Within PBEsol ΔSCF on r²SCAN+rVV10 geometries, a C atom (in C6H15O3Si; bonded to 2 H, O and C; one of 3 alike) of reacted Si(OEt)4 (split into C6H15O3Si (on Hf and O) and C2H5O (on Hf)) on fluorine-terminated m-HfO$_{2}$(001) with a bridging F density of 7.6 nm⁻² (θ = 0.95 nm⁻²) (remark: its lab check passed, but had no case like this; one of several forms of this termination; the surface is metastable, as it has a lower form; other products may be lower) is found to have a core-level C 1s binding energy (from the vacuum level of the adsorbate-free surface, calibrated to one measured line) of 292.11 eV.

Within PBEsol ΔSCF on r²SCAN+rVV10 geometries, a C atom (bonded to 2 O and C) of intact adsorbed EtCOOH on OH-terminated m-ZrO$_{2}$(-111) (4.5 bridging OH nm⁻²) (θ = 0.75 nm⁻²) (remark: its lab check passed, but had no case like this; at best metastable, as a reacted form is lower; a bond of the surface opens; less sure, as electrons probably drifted into a level that the hole pulls down) is found to have a core-level C 1s binding energy (from the vacuum level of the adsorbate-free surface, calibrated to one measured line) of 293.42 eV.

A C atom (bonded to H, 2 C and Co; one of 2 alike) of intact adsorbed CoCp2 on adsorbate-free Co (0001) facet (θ = 1.19 nm⁻²) was studied in RPBE ΔSCF on r²SCAN+rVV10 geometries (remark: its lab check passed, but had no case like this; partly dissociated, with a bond stretched by over 18%; at best metastable, as a reacted form is lower), where its core-level C 1s binding energy (from the Fermi level, calibrated to one measured line) equals 284.05 eV.

Within HSE06 ΔSCF on r²SCAN+rVV10 geometries, a C atom (in a molecule with no bond to the surface; bonded to O and 2 C; one of 4 alike) of intact adsorbed Pd(acac)2 on α-cristobalite SiO$_{2}$(101) slab with single (Q3) silanols at a coverage of 4.9 nm⁻² (θ = 0.61 nm⁻²) (remark: its lab check passed, but had no case like this) is found to have a core-level C 1s binding energy (from the vacuum level of the adsorbate-free surface, calibrated to one measured line) of 292.93 eV.

A C atom (in C8H25HfN4; bonded to 3 H and N; C-N 1.45 Å; one of 4 alike) of reacted Hf(NMe2)4 (turned into C8H26HfN4O (with H2O from the slab, on Ge and O)) on Ge(100)-2×1 surface saturated with H–Ge–Ge–OH dimers, all oriented the same way within a row (θ = 0.78 nm⁻²) was studied in HSE06 ΔSCF on r²SCAN+rVV10 geometries (remark: its lab check passed, but had no case like this; other products may be lower), where its core-level C 1s binding energy (from the vacuum level of the adsorbate-free surface, calibrated to one measured line) equals 289.77 eV.

A C atom (bonded to 2 H, C and S) of intact adsorbed EtSH on bare h-La$_{2}$O$_{3}$(0001) (θ = 0.83 nm⁻²) was studied in PBEsol ΔSCF on r²SCAN+rVV10 geometries (remark: its lab check passed, but had no case like this; at best metastable, as a reacted form is lower; a little less sure, as it converged slowly), where its core-level C 1s binding energy (from the vacuum level of the adsorbate-free surface, calibrated to one measured line) equals 290.59 eV.

Within r²SCAN ΔSCF on r²SCAN+rVV10 geometries, a C atom (bonded to O and 2 C; one of 2 alike) of intact adsorbed acetylacetone (enol) on OH-terminated anatase TiO$_{2}$(001) (4.7 terminal OH nm⁻²) (θ = 0.78 nm⁻²) (remark: the real surface's full reconstruction is left out; less sure, as electrons probably drifted into a level that the hole pulls down) is found to have a core-level C 1s binding energy (from the vacuum level of the adsorbate-free surface, calibrated to one measured line) of 293.02 eV.

A C atom (in a molecule with no bond to the surface; bonded to H, 2 C and Ru; C-C 1.41 to 1.42 Å, C-Ru 2.25 Å; one of 6 alike) of intact adsorbed (benzene)(1,3-cyclohexadiene)ruthenium on amorphous Al$_{2}$O$_{3}$ bearing 7.2 OH groups per square nanometer (θ = 0.90 nm⁻²) was studied in HSE06 ΔSCF on r²SCAN+rVV10 geometries (remark: its lab check passed, but had no case like this; one small patch, and a learned potential made the glass; the surface is metastable, as it has a lower form), where its core-level C 1s binding energy (from the vacuum level of the adsorbate-free surface, calibrated to one measured line) equals 289.94 eV.

A C atom (bonded to 2 H, C and S) of intact adsorbed EtSH on wurtzite ZnO(10-10) face after fluorination to 11.9 F atoms per nm² (θ = 0.75 nm⁻²) was studied in r²SCAN ΔSCF on r²SCAN+rVV10 geometries (remark: its lab check passed, but had no case like this; the surface is metastable, as it has a lower form; a bond of the surface opens), where its core-level C 1s binding energy (from the vacuum level of the adsorbate-free surface, calibrated to one measured line) equals 292.34 eV.

Within PBEsol ΔSCF on r²SCAN+rVV10 geometries, a C atom (bonded to 3 H and Ga) of intact adsorbed GaMe3 on adsorbate-free W (110) facet (θ = 0.88 nm⁻²) (remark: its lab check passed, but had no case like this; at best metastable, as a reacted form is lower) is found to have a core-level C 1s binding energy (from the Fermi level, calibrated to one measured line) of 283.42 eV.

Within HSE06 ΔSCF on r²SCAN+rVV10 geometries, a C atom (in C4H10Al; bonded to 3 H and C; C-C 1.54 Å) of reacted AlEt3 (split into C4H10Al (on Al and N) and C2H5 (on Al)) on bare AlN(10-10) (coverage 1.08 per nm²) (remark: its lab check passed, but had no case like this; other products may be lower) is found to have a core-level C 1s binding energy (from the vacuum level of the adsorbate-free surface, calibrated to one measured line) of 290.36 eV.

A C atom (bonded to 2 H, N and C; C-N 1.47 Å, C-C 1.52 Å; one of 5 alike) of intact adsorbed Hf(NEt2)4 on adsorbate-free Mo (110) facet (θ = 0.65 nm⁻²) was studied in r²SCAN ΔSCF on r²SCAN+rVV10 geometries (remark: its lab check passed, but had no case like this), where its core-level C 1s binding energy (from the Fermi level, calibrated to one measured line) equals 285.67 eV.